Simulation summary

Cl6 Cs2 Ti1 V1 (P-3m1); r2SCAN+U (remark: the magnetic order is undecided); highest magnetic moment on any atom 2.47 μB